Computed values

* third transition state in the aqueous cleavage of the Al-O bond of Al(OH)2(H2O)-OSi(OH)3 (a cluster model of a silicate of Al) by HF2⁻ with NH4⁺, 3 further explicit waters, etchant at 1 mol/L, its parts already together, a path on which the metal first binds the new group; at this point: H transfer: ωB97M-V/SMD//B3LYP-D4 Al-O Wiberg bond order (bond to the leaving group) 0.34, intrinsic atomic orbital charge on the central Al 1.51 e, intrinsic atomic orbital charge on the leaving O -0.98 e
* transition state in the aqueous cleavage of the Al-O bond of [Al(OH)(H2O)4-OH2]²⁺ by water, 3 further explicit waters, in pure water, water exchange; at this point: Al-O breaks: ωB97M-V/SMD//B3LYP-D4 (remark: continuum solvation is poor at so high a charge) Al-O Wiberg bond order (bond to the leaving group) 0.09, intrinsic atomic orbital charge on the central Al 1.53 e, intrinsic atomic orbital charge on the leaving O -0.72 e
* TS2 for cleavage of the Al–O bond of the Al2O3 model cluster Al(OH)2(H2O)-OAl(OH)2(H2O) by H3PO4 in water, 3 further explicit waters, etchant at 1 mol/L, a path on which the metal first binds the new group; at this point: Al-O breaks: ωB97M-V/SMD//B3LYP-D4 Al-O Wiberg bond order (bond to the leaving group) 0.07, intrinsic atomic orbital charge on the central Al 1.56 e, intrinsic atomic orbital charge on the leaving O -0.97 e
* the second transition state in the aqueous cleavage of the Al-O bond of Al(OH)2(H2O)-OSi(OH)3 (a cluster model of a silicate of Al) by HF with H3O⁺, 3 further explicit waters, etchant at 1 mol/L, its parts already together, a path on which the metal first binds the new group; at this point: 2 H transfers: ωB97M-V/SMD//B3LYP-D4 Al-O Wiberg bond order (bond to the leaving group) 0.39, intrinsic atomic orbital charge on the central Al 1.49 e, intrinsic atomic orbital charge on the leaving O -0.95 e
* first transition state in the aqueous cleavage of the Al-O bond of AlF2(H2O)-OAl(OH)2(H2O) (a cluster model of Al2O3) by H2O2 (keeping its O-O bond), 3 further explicit waters, etchant at 1 mol/L, a path on which the metal first binds the new group; at this point: Al-O forms: ωB97M-V/SMD//B3LYP-D4 Al-O Wiberg bond order (bond to the leaving group) 0.41, intrinsic atomic orbital charge on the central Al 1.55 e, intrinsic atomic orbital charge on the leaving O -0.92 e, Al-O Wiberg bond order (forming bond) 0.12
* reaction intermediate for cleavage of the Al–O bond in AlF2(H2O)-OAl(OH)2(H2O) (Al2O3 cluster model) by HF in aqueous solution, 3 further explicit waters, etchant at 1 mol/L, a path on which the metal first binds the new group; at this point: with the bond whole and a new group other than water on the metal: ωB97M-V/SMD//B3LYP-D4 Al-O Wiberg bond order (bond to the leaving group) 0.47, intrinsic atomic orbital charge on the central Al 1.68 e, intrinsic atomic orbital charge on the leaving O -0.93 e
* aqueous [Al(H2O)5-OH2]³⁺, bond at the dash intact, prior to any attack: ωB97M-V/SMD//B3LYP-D4 (remark: continuum solvation is poor at so high a charge) Al-O Wiberg bond order (bond to the leaving group) 0.38, intrinsic atomic orbital charge on the central Al 1.60 e, intrinsic atomic orbital charge on the leaving O -0.69 e, HOMO energy -13.377 eV, LUMO energy (may be a diffuse state) 0.155 eV
* first saddle point on the reaction path for Al–O bond rupture by HF in water-solvated Al(OH)F(H2O)-OAl(OH)2(H2O) (cluster model for Al2O3), 3 further explicit waters, etchant at 1 mol/L, a path on which the metal first binds the new group; at this point: Al-F forms and H transfer: ωB97M-V/SMD//B3LYP-D4 Al-O Wiberg bond order (bond to the leaving group) 0.42, intrinsic atomic orbital charge on the central Al 1.57 e, intrinsic atomic orbital charge on the leaving O -0.97 e, Al-F Wiberg bond order (forming bond) 0.12
* the fourth transition state in the aqueous cleavage of the Al-O bond of Al(OH)2(H2O)-OSi(OH)3 (a cluster model of a silicate of Al) by H3PO4, 3 further explicit waters, etchant at 1 mol/L, a path on which the metal first binds the new group; at this point: Al-O breaks: ωB97M-V/SMD//B3LYP-D4 Al-O Wiberg bond order (bond to the leaving group) 0.09, intrinsic atomic orbital charge on the central Al 1.55 e, intrinsic atomic orbital charge on the leaving O -0.90 e
* the intermediate in the aqueous cleavage of the Al-O bond of [Al(OH)3-OSi(OH)3]⁻ (a cluster model of a silicate of Al) by F⁻, 3 further explicit waters, etchant at 1 mol/L, a path on which the metal first binds the new group; at this point: with the bond whole and a new group other than water on the metal: ωB97M-V/SMD//B3LYP-D4 (remark: continuum solvation is poor at so high a charge) Al-O Wiberg bond order (bond to the leaving group) 0.59, intrinsic atomic orbital charge on the central Al 1.53 e, intrinsic atomic orbital charge on the leaving O -1.09 e, Al-F Wiberg bond order (new bond) 0.54
* the second intermediate in the aqueous cleavage of the Al-O bond of Al(OH)F(H2O)-OAl(OH)2(H2O) (a cluster model of Al2O3) by HF2⁻, 3 further explicit waters, etchant at 1 mol/L, a path on which the metal first binds the new group; at this point: with the bond whole and a new group other than water on the metal: ωB97M-V/SMD//B3LYP-D4 Al-O Wiberg bond order (bond to the leaving group) 0.34, intrinsic atomic orbital charge on the central Al 1.51 e, intrinsic atomic orbital charge on the leaving O -0.89 e
* first transition state in the aqueous cleavage of the Al-O bond of Al(OH)2(H2O)-OSi(OH)3 (a cluster model of a silicate of Al) by H2PO4⁻, 3 further explicit waters, etchant at 1 mol/L, a path on which the metal first binds the new group; at this point: Al-O forms and H transfer: ωB97M-V/SMD//B3LYP-D4 Al-O Wiberg bond order (bond to the leaving group) 0.57, intrinsic atomic orbital charge on the central Al 1.50 e, intrinsic atomic orbital charge on the leaving O -1.07 e, Al-O Wiberg bond order (forming bond) 0.13
* second intermediate in the aqueous cleavage of the Al-O bond of Al(OH)2(H2O)-OAl(OH)2(H2O) (a cluster model of Al2O3) by H2O2 (keeping its O-O bond), 3 further explicit waters, etchant at 1 mol/L, a path on which the metal first binds the new group; at this point: with the bond whole and a new group other than water on the metal: ωB97M-V/SMD//B3LYP-D4 Al-O Wiberg bond order (bond to the leaving group) 0.39, intrinsic atomic orbital charge on the central Al 1.50 e, intrinsic atomic orbital charge on the leaving O -0.89 e
* the third transition state in the aqueous cleavage of the Al-O bond of Al(OH)2(H2O)-OSi(OH)3 (a cluster model of a silicate of Al) by HO2⁻ (keeping its O-O bond), 3 further explicit waters, etchant at 1 mol/L, a path on which the metal first binds the new group; at this point: Al-O breaks: ωB97M-V/SMD//B3LYP-D4 Al-O Wiberg bond order (bond to the leaving group) 0.13, intrinsic atomic orbital charge on the central Al 1.49 e, intrinsic atomic orbital charge on the leaving O -0.89 e
* fourth transition state in the aqueous cleavage of the Al-O bond of Al(OH)2(H2O)-OSi(OH)3 (a cluster model of a silicate of Al) by two HF, 3 further explicit waters, etchant at 1 mol/L, its parts already together, a path on which the metal first binds the new group; at this point: Al-O breaks: ωB97M-V/SMD//B3LYP-D4 Al-O Wiberg bond order (bond to the leaving group) 0.13, intrinsic atomic orbital charge on the central Al 1.53 e, intrinsic atomic orbital charge on the leaving O -0.88 e
* the second transition state in the aqueous cleavage of the Al-O bond of [Al(OH)3-OSi(OH)3]⁻ (a cluster model of a silicate of Al) by F⁻, 3 further explicit waters, etchant at 1 mol/L, a path on which the metal first binds the new group; at this point: Al-O breaks: ωB97M-V/SMD//B3LYP-D4 (remark: continuum solvation is poor at so high a charge) Al-O Wiberg bond order (bond to the leaving group) 0.12, intrinsic atomic orbital charge on the central Al 1.50 e, intrinsic atomic orbital charge on the leaving O -1.04 e
* intermediate in the aqueous cleavage of the Al-O bond of [Al(OH)3-OSi(OH)3]⁻ (a cluster model of a silicate of Al) by HCl, 3 further explicit waters, etchant at 1 mol/L, its parts already together, a path on which the metal first binds the new group; at this point: with the bond whole and a new group other than water on the metal: ωB97M-V/SMD//B3LYP-D4 Al-O Wiberg bond order (bond to the leaving group) 0.30, intrinsic atomic orbital charge on the central Al 1.35 e, intrinsic atomic orbital charge on the leaving O -0.87 e, Al-Cl Wiberg bond order (new bond) 0.55
* second intermediate in the aqueous cleavage of the Al-O bond of Al(OH)2(H2O)-OSi(OH)3 (a cluster model of a silicate of Al) by two HF, 3 further explicit waters, etchant at 1 mol/L, its parts already together, a path on which the metal first binds the new group; at this point: with the bond whole and a new group other than water on the metal: ωB97M-V/SMD//B3LYP-D4 Al-O Wiberg bond order (bond to the leaving group) 0.47, intrinsic atomic orbital charge on the central Al 1.49 e, intrinsic atomic orbital charge on the leaving O -1.08 e
* transition state in the aqueous cleavage of the Al-O bond of AlF2(H2O)-OAl(OH)2(H2O) (a cluster model of Al2O3) by acid hydrolysis with H3O⁺, 3 further explicit waters, etchant at 1 mol/L, hydrolysis; at this point: Al-O breaks: ωB97M-V/SMD//B3LYP-D4 Al-O Wiberg bond order (bond to the leaving group) 0.09, intrinsic atomic orbital charge on the central Al 1.58 e, intrinsic atomic orbital charge on the leaving O -0.90 e
* first transition state in the aqueous cleavage of the Al-O bond of Al(OH)2(H2O)-OAl(OH)2(H2O) (a cluster model of Al2O3) by acetic acid, 3 further explicit waters, etchant at 1 mol/L, a path on which the metal first binds the new group; at this point: Al-O forms and H transfer: ωB97M-V/SMD//B3LYP-D4 Al-O Wiberg bond order (bond to the leaving group) 0.58, intrinsic atomic orbital charge on the central Al 1.49 e, intrinsic atomic orbital charge on the leaving O -1.08 e, Al-O Wiberg bond order (forming bond) 0.16
* transition state in the aqueous cleavage of the Al-O bond of Al(OH)F(H2O)-OAl(OH)2(H2O) (a cluster model of Al2O3) by OH⁻, 3 further explicit waters, etchant at 1 mol/L, hydrolysis; at this point: Al-O breaks: ωB97M-V/SMD//B3LYP-D4 Al-O Wiberg bond order (bond to the leaving group) 0.12, intrinsic atomic orbital charge on the central Al 1.55 e, intrinsic atomic orbital charge on the leaving O -0.93 e
* the first intermediate in the aqueous cleavage of the Al-O bond of [Al(OH)3-OSi(OH)3]⁻ (a cluster model of a silicate of Al) by H3PO4, 3 further explicit waters, etchant at 1 mol/L, a path on which the metal first binds the new group; at this point: with the bond whole and a new group other than water on the metal: ωB97M-V/SMD//B3LYP-D4 Al-O Wiberg bond order (bond to the leaving group) 0.57, intrinsic atomic orbital charge on the central Al 1.52 e, intrinsic atomic orbital charge on the leaving O -1.07 e